Q: What does detailed balance with unit sticking on r²SCAN+rVV10//rev-vdW-DF2 give for surface-bound Al(N(CH3)2)Cl2 on RuAl (110), Al/Ru-terminated (remark: the same calculation in rev-vdW-DF2 missed its lab check on binding energies; the slab's lower magnetic state isn't used)?
A: The log10 of the desorption rate constant in s⁻¹ (200 °C) is -13.8, the log10 of the desorption rate constant in s⁻¹ (300 °C) is -8.2 and the log10 of the desorption rate constant in s⁻¹ (400 °C) is -4.3.

Q: What does detailed balance with unit sticking on r²SCAN+rVV10//rev-vdW-DF2 give for AlFI2 adsorbed on the Al-terminated Ni2Al3(10-11) surface (remark: the same calculation in rev-vdW-DF2 missed its lab check on binding energies)?
A: The log10 of the desorption rate constant in s⁻¹ (200 °C) is -12.9, the log10 of the desorption rate constant in s⁻¹ (300 °C) is -7.7 and the log10 of the desorption rate constant in s⁻¹ (400 °C) is -4.1.